Computed values

Compound  Space group  System  Method  Remark  Result
Cl-loss channel forming BCl(NC₄H₈)⁻ in DEA to gaseous BCl₂(NC₄H₈)  -  ligand: pyrrolidino  PBE0-D3(BJ)//ωB97X-D3(BJ)  not checked against measurements  0 K thermochemical limit for the reaction 4.76 eV
WBr₅ adsorbate on a tetragonal WSi₂(112) slab with Si termination and a pre-existing Br adlayer of 5.6 atoms nm⁻²  -  1.24 nm² surface supercell  rev-vdW-DF2  this method missed its lab check on clean surfaces; the surface itself rearranges; the layer rearranges into a higher form than its reference, and a lower one may exist; the layer has a lower arrangement that the search missed  Ead (negative = bound) -0.45 eV
Cu (copper)  Fm3̄m  substitutional-interstitial Ni-C pair (Ni on the Cu site), supercell, N_sites = 108  PBEsol on rescaled r2SCAN geometries  not checked against measurements; only an order of magnitude, with no vibrational entropy  base-10 logarithm of the mass-action constant for pair formation at 100 °C (dilute solution, concentrations per host atom) 7.6; base-10 logarithm of the mass-action constant for pair formation at 400 °C (dilute solution, concentrations per host atom) 4.6
slab of Si(100)-(2×1) with one NH₂ and one H bonded to every dimer, NH₂ lining one side of the row and H the other  -  etch step (*Si)2(*SiH)Si(NH2) + HF(g) + HF(g) → (*Si)(*SiH)SiF(NH2) + *SiH + HF(g) (HF breaking the Si-Si back bond, with a second HF as the proton's relay), 1.18 nm² supercell  HSE06-D3(BJ)//r2SCAN+rVV10  its k-points omit Γ, so the gap may be too wide  computed HOMO–LUMO gap of the thin slab before the step, including surface states 1.96 eV; HOMO level of the slab before the etch step (E_vac = 0) -4.82 eV; lowest unoccupied level of the slab relative to the vacuum level before reaction -2.86 eV; computed thin-slab E_gap incl. surface states after reaction and desorption of any volatile product 2.12 eV; E_HOMO of the reacted slab (E_vac = 0, any gas product removed) -4.86 eV; vacuum-aligned lowest unoccupied level of the product slab, free of gaseous products -2.73 eV
4H-silicon carbide  -  oxygen–magnesium defect pair (Oᵢ–Mg_Si), 4H polytype, charge -1, Cs symmetry, local vibrational mode: the highest of 2, mainly a stretch of C-O  DFT-r2SCAN  -  harmonic wavenumber shift Δν on substituting ¹⁸O for ¹⁶O at the defect's oxygen site -33.8 cm⁻¹; isotopic shift Δω in the harmonic approximation (¹³C relative to ¹²C at a site 1.36 Å from the O of the defect) -24.5 cm⁻¹
clean (111) surface of iridium  -  Cl atom (bonded to W, and to Ir of the surface; Cl-W 2.40 Å, Cl-surface Ir 2.40 Å; one of 2 alike) of intact adsorbed WCl5, at a coverage of 0.98/nm²  PBEsol ΔSCF on r2SCAN+rVV10 geometries  not checked against measurements  Cl 2p3/2 binding energy shift relative to Cl bonded to H in gas-phase HCl (work function of the adsorbate-free surface added) -3.09 eV
As dangling bond backed by two Ga and one As, near the Al₂O₃/As-terminated GaAs(001) interface  -  1.2 Å into the GaAs from interface 1, the upper As-terminated (001) face of GaAs against Al2O3, total charge 0, reaction: among the atoms of As• + HCl, a step that breaks Cl-H and forms As-H  r2SCAN+rVV10  one path at one site in one model; a more direct path may be much lower; not checked against measurements  energy of the transition state relative to the neutral passivated site alone and a free H atom -1.30 eV
amorphous InGaZnO_x (In/Ga/Zn molar ratio 1/1/2)  -  Ga atom (bonded to 4 O; 3.22 Å from the defect) at two interstitial H from a split H2 (charge 0; as one H on metal and a hydroxyl; the metals nearest to either H are Zn at 1.6 Å, Zn at 2.5 Å, In at 2.6 Å, In at 2.6 Å and In at 2.8 Å)  HSE06 on r2SCAN geometries  such values missed their lab check; a learned potential made the glass  ⁷¹Ga quadrupole coupling C_Q (eQV_zz/h) 26.1 MHz
gaseous YCl2(NMe2)  -  name: dichloro(dimethylamido)yttrium  r2SCAN-D4//ωB97X-D3(BJ)  not checked against measurements  IE_v 8.34 eV; adiabatic IP 7.69 eV; EA_vert 0.96 eV; electron affinity (adiabatic) 1.08 eV; VDE of the anion 1.22 eV
interstitial oxygen in amorphous indium zinc oxide (In:Zn = 1:1)  -  site hosting a peroxide (O–O) dimer at q = 0, O neighbours Zn at 1.96, 2.09 Å, partner O neighbours Zn at 2.06 Å and In at 2.13 Å, n-type limit with EF at the CBM, O chemical potential from ½O₂  DFT-r2SCAN  a learned potential made the glass; not checked against measurements, and a related check on crystals missed; a single hole may be bound too weakly; one site in one model  formation energy in charge state -1 0.50 eV
dehydrated amorphous SiO₂ surface exposing strained silicon atoms and bearing 1.4 free OH groups per square nanometer  -  C atom (bonded to H, 2 C and Hf; one of 10 alike) of intact adsorbed HfCp2Me2, at a coverage of 0.69/nm²  r2SCAN+rVV10  one small patch, and a learned potential made the glass; the surface is metastable, as it has a lower form; partly dissociated, with a bond stretched by over 18%; at best metastable, as a reacted form is lower  internuclear distance of the carbon-hydrogen bond 1.08 Å; r(C-C) 1.42 Å; internuclear distance of the carbon-hafnium bond 2.44 Å; z − z(top heavy atom of the adsorbate-free surface) 3.1 Å
gas-phase WO(CH₃)F₃···Al(CH₃)₃ adduct formed prior to ligand exchange to WO(CH₃)₂F₂ and Al(CH₃)₂F  -  calculated as a singlet  ωB97M-V//ωB97X-D3(BJ)  not checked against measurements  H_rel (298 K, separated reactants as zero) -34.0 kJ mol⁻¹
gaseous CH2FCN  -  name: fluoroacetonitrile  binary-encounter-Bethe (BEB) theory on G0W0 levels//ωB97X-D3(BJ)  not checked against measurements  electron energy at the peak of the ionisation cross section 94 eV
amorphous InGaZnO_x (In/Ga/Zn molar ratio 4/1/1)  -  O atom (bonded to 1 In, 1 Ga and 1 Zn; 3.35 Å from the defect) at an O vacancy holding one H (charge +1; as H on metal; the missing O was bonded to 2 In, 1 Ga and 1 Zn; nearest metals Ga at 1.9 Å, In at 2.3 Å, Zn at 2.5 Å, In at 2.7 Å and In at 3.9 Å)  DFT-r2SCAN  not checked against measurements; a learned potential made the glass; without the cell's charged background, about 0.2 eV higher per unit of positive charge; with the core hole its sign may differ  O 1s binding energy shift in the initial-state approximation, relative to the O mean in the pristine film 0.13 eV; ΔEB(O 1s, initial state) with respect to the same site in the defect-free cell 0.03 eV
amorphous GaZnO_x (Ga/Zn = 1/1)  -  O atom (bonded to 1 Ga and 3 Zn; 3.44 Å from the defect) at an O vacancy (charge 0; the missing O was bonded to 2 Ga and 1 Zn; nearest metals Ga at 1.4 Å, Zn at 1.9 Å, Ga at 2.0 Å, Ga at 3.3 Å and Ga at 3.4 Å)  DFT-r2SCAN  such values missed their lab check; a learned potential made the glass  nuclear quadrupole coupling constant C_Q of ¹⁷O 2.15 MHz; η (EFG) 0.23
Mo(110) with 0.5 ML O in threefold hollows, (2×1)  -  one impact of a neutral 35 eV Ar atom, incident along the normal, on a line that passes 0.97 Å from Mo 0.1 Å below the top and 1.70 Å from Mo at the top, slab at 0 K, at the moment of the greatest force on the projectile  DFT-r2SCAN  not checked against measurements; one trajectory, not a mean  E_pot relative to the resting slab plus the isolated projectile 18.83 eV
3C-SiC (F-43m) with B on 1.56% of the Si sites (7.6×10²⁰ cm⁻³)  -  periodic array of neutral dopants, at the undoped r2SCAN lattice, no spin-orbit coupling  LAK on r2SCAN geometries  not checked against measurements  hole Fermi energy measured down from the top of the valence band 0.102 eV; εc − εF 2.200 eV
intermediate in the aqueous cleavage of the Si-Si bond of SiH2(SiH3)-SiH3 (a cluster model of silicon) by HF2⁻  -  1 further explicit water, etchant at 1 mol/L, associative path; at this point: adduct  ωB97M-V/SMD//B3LYP-D4  -  Wiberg bond index (WBI) for the Si-Si bond to the departing group 0.98; IAO charge on the central Si atom 0.37 e; leaving-silicon IAO charge 0.36 e; Si-F WBO (newly formed bond) 0.22
Ru(0001), with a quarter layer of O in hcp hollows (2×2)  -  surface Ru atom (bonded to O and 9 Ru, and to Br of the adsorbate; 1.1 Å below the adsorbate-free surface's top heavy atom; one of 2 alike) beside intact adsorbed TiBr4, coverage 0.99 per nm²  r2SCAN+rVV10  partly dissociated, with a bond stretched by over 18%; at best metastable, as a reacted form is lower; a bond of the surface opens  internuclear distance of the ruthenium-oxygen bond 2.02 Å; smallest bonded Ru–Ru distance 2.58 Å; longest Ru-Ru bond distance 2.84 Å; r(Ru_surf–Br_ads) 2.61 Å
clean (111) surface of platinum  -  C atom (in C2H5; bonded to 3 H and C; one of 2 alike) of reacted GaEt3 (split into C2H5Ga (on Pt) and 2 × C2H5 (on Pt)), at a coverage of 0.94/nm²  PBEsol ΔSCF on r2SCAN+rVV10 geometries  its lab check passed, but had no case like this; other products may be lower  C 1s binding energy (referenced to the Fermi level, calibrated to one measured line) 283.65 eV
bare (110) surface of RuAl  -  ordered monolayer of the thiol C11H24OS (R-SH → RS* + ½ H2, R = 11-hydroxyundecyl), surface density 3.99 molecules per nm², 1 in each cell  rev-vdW-DF2  not checked against measurements; r2SCAN+rVV10's magnetism here may be an artefact  energy change per molecule on reaction of the gas with the uncoated surface (negative if energy is released) -3.14 eV; area-normalised energy of reaction between the uncoated substrate and the vapour (negative when exothermic) -12.5 eV/nm²; bare-substrate work function 4.97 eV
reaction of Ti(OH)₃-NHTi(OH)₃ (a model cluster for the oxidized titanium nitride surface) with H₂O₂ in water that breaks the Ti–N bond without O–O cleavage  -  3 added explicit waters, c(etchant) = 1 mol/L, via initial addition of the new group to the metal  B3LYP-D4/C-PCM  this method missed its lab check; the metal has fewer neighbors than in many solids, so may react far more easily than its film; the metal may hold too few waters; ωB97M-V's barriers on metals are below measured ones; forms with a further bridge, which can be much lower, were left out  free energy rise between the two structures that determine the ωB97M-V barrier (25 °C) 33.9 kJ mol⁻¹
near-interface V_O–H defect in the a-Al₂O₃/β-Ga₂O₃(2̄01) stack  -  6.0 Å deep, β-Ga₂O₃ side of interface 1  DFT-HSE06  one site in one model; the passivant doesn't stay bonded at the defect; its depth differs with its charge; not checked against measurements  binding energy (positive if bound) relative to a free H atom (Fermi level at the VBM of β-Ga2O3) 4.91 eV; binding energy (positive if bound) relative to a free H atom (Fermi level at mid-gap of β-Ga2O3) 2.82 eV
amorphous InGaZnO4 of low density (5.24 g/cm³)  -  O atom (neighbours Ga at 1.86 Å (which has 4 O), In at 2.19 Å (5 O), In at 2.33 Å (5 O), In at 2.36 Å (5 O)), defect-free, quenched sample 5, 1 eV broadening, energy scale calibrated to ZnO's measured peak  r2SCAN with a full core hole  such values missed their lab check; a learned potential made the glass  O K-edge absorption onset at a cross section of 0.25 Mb 531.66 eV; E_centroid (O K-edge XAS, 528–548 eV) 538.44 eV; position of the 1st of 3 absorption peaks at the O K edge 533.3 eV; E_peak (O K-edge XAS, 2nd of 3 peaks) 537.3 eV; energy position of peak 3 of 3 in the O K-edge absorption spectrum 539.3 eV
MoN  Pnma  Y migration by the vacancy mechanism, on Mo's site, paired with a vacancy of Mo, axes b < c < a  PBEsol on r2SCAN geometries  the same calculation in r2SCAN missed its lab check; the perfect host can distort, which makes this less sure; a structure wasn't relaxed in its final electronic state  extrinsic diffusion activation energy (fixed vacancy concentration) 2.75 eV
substitutional N on the O site in amorphous Ga-Zn-O (Ga:Zn = 2:1)  -  O site, original bond lengths Ga–O 1.94 Å, Zn–O 1.97 Å, Zn–O 1.98 Å, Ga–O 2.13 Å  HSE06 (relaxed in HSE06)  a learned potential made the glass; not checked against measurements, and a related check on crystals missed; the RPA puts such levels lower in energy; one site in one model; includes a lasting rearrangement of the glass  transition level (1+/1-) below Ec 1.68 eV
amorphous InGaO_x (In/Ga = 1/5)  -  O atom (bonded to 1 In and 2 Ga; 3.69 Å from the defect) at an O vacancy (charge +2; the missing O was bonded to 1 In and 2 Ga; nearest metals Ga at 2.1 Å, In at 2.3 Å, Ga at 3.1 Å, Ga at 3.5 Å and In at 3.6 Å)  DFT-r2SCAN  such values missed their lab check; a learned potential made the glass  nuclear quadrupole coupling constant C_Q of ¹⁷O 6.08 MHz; η (EFG) 0.37
gas-phase dissociative electron attachment e⁻ + GaCl2(hfac) → GaCl(hfac) + Cl⁻  -  hfac: hexafluoroacetylacetonato  PBE0-D3(BJ)//ωB97X-D3(BJ)  not checked against measurements  0 K thermochemical limit for the reaction 0.81 eV
bixbyite yttrium oxide  -  nitrogen–fluorine defect pair (N_O–F_O), charge -1, spin 1/2, about C1 symmetry, nucleus: Y with 5 O at 2.23 to 2.36 Å and 1 F at 2.32 Å, with the most spin  DFT-HSE06  hardly checked against measurements for such a metal; this charge is never the stable one; the orbital term is left out, and may be large; the isotropic part lacks core polarization  ⁸⁹Y principal hyperfine coupling constant (smallest in magnitude) -29.8 MHz; ⁸⁹Y hyperfine A-tensor eigenvalue of second-largest magnitude -31.0 MHz; largest-magnitude principal component of A(⁸⁹Y) -40.1 MHz
amorphous InZnO_x (In/Zn = 1/3)  -  H atom (of a hydroxyl; nearest O at 0.993 and 1.86 Å; its O has Zn at 1.99 Å (which has 4 O), Zn at 1.99 Å (3 O), Zn at 2.25 Å (4 O)) at an O vacancy holding two H (charge +2; as one H on metal and a hydroxyl; the missing O was bonded to 4 Zn; nearest metals Zn at 1.9 Å, Zn at 1.9 Å, Zn at 2.1 Å, Zn at 3.2 Å and Zn at 3.4 Å)  LAK on r2SCAN geometries  such values missed their lab check, which had only other elements; a learned potential made the glass  ²H C_Q 0.214 MHz; η (EFG) 0.04
amorphous In-Ga-Zn oxide (In:Ga:Zn = 3:2:1)  -  12 Zn atoms, defect-free, quenched sample 3  HSE06 on r2SCAN geometries  such values missed their lab check; a learned potential made the glass  absolute zinc-67 quadrupolar coupling C_Q averaged over all zinc atoms 21.7 MHz; average absolute ⁶⁷Zn NQCC (C_Q) across the 9 sites bonded to 4 O atoms 24.2 MHz; average absolute ⁶⁷Zn NQCC (C_Q) across the 3 sites bonded to 5 O atoms 14.1 MHz
aqueous [Cu(C5H7O2)2]⁻  -  trigonal planar, singlet, ligand bound by 1 C and 2 carbonyl O; ligand, in any protonation state: acetylacetonate  B3LYP-D4/C-PCM with 12 explicit outer waters  -  mean d(Cu–O_CO) 2.019 Å; dav(Cu–C_ligand) 2.049 Å; number of hydrogen bonds accepted from the solute by outer-shell water molecules 0.00; no. of H-bonds accepted from outer H₂O 8